DFT results

crystal; system; theory; remark; ¹¹⁵In NQCC (C_Q) [MHz]; asymmetry parameter η of the electric field gradient tensor
amorphous form of InGaZnO4; "In atom (neighbours O at 2.09, 2.12, 2.20 and 2.27 Å; H at 1.82 Å; nearest metal Zn at 3.02 Å; 1.82 Å from the defect) at interstitial H (charge -1; as H on metal; nearest metals In at 1.8 Å, In at 2.0 Å, Ga at 2.7 Å, Zn at 2.7 Å and Zn at 3.0 Å)"; HSE06 on r2SCAN geometries; "such values missed their lab check, which had only other elements; a learned potential made the glass; usually not the lowest form at this charge; includes a lasting rearrangement of the glass"; 252; 0.41